Simulation summary

Cs3AgBr4 in Pm-3m / r²SCAN+D3(BJ) (remark: doubtful: it includes the strain energy of another functional's geometry) / formation energy referenced to the Fm-3m phases of AgBr and CsBr: 181.5 meV atom⁻¹
Ag1 Br2 Cs1 in P4/mmm, no. 123 / PET-OMAD-S (machine-learned potential) (remark: doubtful: the cell and its end members may not have kept one structure) / formation energy referenced to the Fm-3m phases of AgBr and CsBr: 284.4 meV atom⁻¹
Ag3 Br4 Cs1 in Pm-3m, no. 221 / r²SCAN (remark: doubtful: the cell and its end members may not have kept one structure) / formation energy referenced to the Fm-3m phases of AgBr and CsBr: 264.0 meV atom⁻¹